Computed values

| Crystal | Space group | System | Theory | Remark | Result |
|---|---|---|---|---|---|
| tetragonal IrCo$_2$Ni$_2$Al$_5$ | P4mm | neutral antisite iridium on the nickel sublattice (next to 8 Al, 1 Co, 1 Ir and 4 Ni), 40-atom cell | DFT (PBEsol) | - | density of states within about 0.4 eV of the Fermi energy 0.433 states/eV per atom; spin polarization near E$_F$ 8.94 %; total spin moment per cell 3.492 Bohr magnetons; largest local magnetic moment (spin contribution) 0.513 Bohr magnetons |
| Sr3Ga2Al2 | C2/m | Tl substituting for Al, 1 in 8 | mBEEF | - | density of states within about 0.4 eV of the Fermi energy 0.535 states/eV per atom |
| tetragonal Ba$_2$Pt$_3$PdGe$_4$ | P$\bar{4}$m2 | neutral platinum-site vacancy (4-fold site), 30-atom cell | HSE12s | - | density of states within about 0.4 eV of the Fermi energy 0.455 states/eV per atom |
| tetragonal Cs$_2$MnF$_2$Cl$_4$ | I4/mmm | (100) surface plane, 10.3 Å film | r2SCAN+rVV10 | - | magnetic moment per atom 0.33 μB/atom |
| orthorhombic Li$_2$CdGeS$_4$ | Pmn2$_1$ | neutral cadmium-site vacancy, 32-atom cell | TASK | - | total spin moment per cell 2 Bohr magnetons; largest local magnetic moment (spin contribution) 0.509 Bohr magnetons |
| monoclinic Pb$_4$Sn$_2$S$_2$TeSe$_3$ | Cm | - | SevenNet-l3i5 (machine-learned potential) | - | Pb$_2$SnSTe$_2$–Pb$_2$SnSSe$_2$ mixing energy (P3m1 endmembers as reference) 4.406 meV per atom |
| monoclinic Ba$_2$LuScAu$_2$Te$_6$ | C2/m | - | DFT (PBEsol) | doubtful: the gap is so narrow that the bands may be inverted | CBM effective mass 0.49 mₑ |
| TiPd5Cu2 | I4/mmm | (100) surface, 7.9 Å film | HSE06 hybrid DFT | - | density of states within about 0.2 eV of the Fermi energy 0.203 states/eV per atom |
| tetragonal RuCo$_2$Ni$_3$Al$_6$ | I4mm | neutral aluminum-site vacancy (site 2 of 3), 24-atom cell | r2SCAN meta-GGA | - | density of states within about 0.4 eV of the Fermi energy 0.362 states/eV per atom; spin polarization near E$_F$ 18.17 %; total spin moment per cell 3.499 Bohr magnetons; largest local magnetic moment (spin contribution) 0.995 Bohr magnetons |
| monoclinic Y$_4$CTe$_2$ | C2/m | (001) surface plane, 21.8 Å film | DFT-LDA | - | vacuum work function 3.14 eV |
| trigonal HgGeSe | P3m1 | (11$\bar{2}$0) surface plane, 9.8 Å film | r2SCAN meta-GGA | - | E$_{vac}$ − E$_{CBM}$ 3.84 eV |
| orthorhombic Al$_5$Sb$_3$Se$_3$ | Pmm2 | - | AM05 | doubtful: it includes the strain energy of another functional's geometry | E$_f$ -0.39 eV per atom |
| BaCu$_2$Al | - | (11$\bar{2}$0) surface slab, about 13 Å thick (on the ordered crystal's own axes), with Ca for the outermost Ba | WC | - | vacuum work function 3.48 eV |
| orthorhombic La$_2$AgAu | Pmn2$_1$ | - | SevenNet-l3i5 (machine-learned potential) | - | volume 28.6 Å3/atom |
| La2Pd4Ge3As | P4mm | neutral La vacancy (next to 4 As, 4 Ge and 8 Pd), 30-atom cell, from the pure elements | optB86b-vdW | doubtful: it includes the strain energy of another functional's geometry | formation energy E$_f$ 4.71 eV |
| hexagonal ZrO | - | cobalt substitutional on zirconium (3-fold site), 1 in 18 | r2SCAN meta-GGA | - | lattice constant a 5.270 angstrom; c-axis lattice parameter 3.179 angstrom; average distance from the impurity site to the 3 nearest atoms 2.264 angstrom; per-atom volume change ΔV/V$_0$ -0.958 % |